Simulation summary

amorphous Ga2O3, O atom (bonded to 3 Ga; 2.62 Å from the defect) at an O vacancy holding two H (charge 0; as two H on metals; the missing O was bonded to 3 Ga; nearest metals Ga at 1.7 Å, Ga at 2.1 Å, Ga at 2.9 Å, Ga at 3.2 Å and Ga at 3.5 Å) by r2SCAN (remark: such values missed their lab check; a learned potential made the glass) → ¹⁷O quadrupolar coupling constant C_Q 5.39 MHz, asymmetry parameter η of the electric field gradient tensor 0.33
amorphous In-Ga-Zn oxide (In:Ga:Zn = 2:3:1), O atom (bonded to 2 Ga and 1 Zn; to 3 Ga without the defect; 2.34 Å from the defect) at an O vacancy (charge +2; the missing O was bonded to 2 In, 1 Ga and 1 Zn; nearest metals In at 2.0 Å, Zn at 2.0 Å, In at 2.4 Å, Ga at 2.6 Å and Ga at 3.6 Å) by LAK on r2SCAN geometries (remark: such values missed their lab check; a learned potential made the glass) → ¹⁷O quadrupolar coupling constant C_Q 3.65 MHz
amorphous InGaO_x (In/Ga = 1/5), O atom (bonded to 1 In and 3 Ga; 2.97 Å from the defect) at an O vacancy holding one H (charge -1; as H on metal; the missing O was bonded to 3 Ga; nearest metals Ga at 1.8 Å, Ga at 1.8 Å, Ga at 2.6 Å, Ga at 3.4 Å and Ga at 3.5 Å) by HSE06 on r2SCAN geometries (remark: such values missed their lab check; a learned potential made the glass; metals trap two of the electrons, and in HSE06 such forms are almost never as stable as charge +1; includes a lasting rearrangement of the glass) → ¹⁷O quadrupolar coupling constant C_Q 3.41 MHz
amorphous In-Zn oxide (In:Zn = 2:1), O atom (bonded to 3 In and 1 Zn; 2.55 Å from the defect) at an O vacancy holding one H (charge -1; as H on metal; the missing O was bonded to 3 In; nearest metals In at 1.9 Å, In at 2.0 Å, In at 2.7 Å, Zn at 3.0 Å and Zn at 3.1 Å) by LAK on r2SCAN geometries (remark: such values missed their lab check; a learned potential made the glass; it may ionize in a larger cell; metals trap two of the electrons, and in HSE06 such forms are almost never as stable as charge +1) → ¹⁷O quadrupolar coupling constant C_Q 4.41 MHz